Computed values

Formula & System & Theory & Remark & Lowest-formation-energy charge state with the Fermi level at the valence band edge of amorphous La$_{2}$O$_{3}$ [e] & q(E$_{F}$ = E$_{CBM}$), a-La$_{2}$O$_{3}$ [e] \\
\hline
O_i near the a-La$_{2}$O$_{3}$/a-SiO$_{2}$ interface & defect bonded to 2 La and 1 Si at q = +2 and to 2 La and 1 Si at q = -2, located in amorphous La$_{2}$O$_{3}$ 4.4 Å from interface 1 & TASK & one site in one model; shallow levels aren't counted; includes a wider rearrangement of the stack; the defect moves or rebonds away from this site; its depth differs with its charge & 2 & -2 \\